Simulation summary

compound; space group; method; remark; energy per atom referenced to the Pmn21 structure [meV/atom]
ordered Mg0.5Zn0.5O; P3m1, No. 156; GGA-PBEsol; doubtful: it includes the strain energy of another functional's geometry; -2.90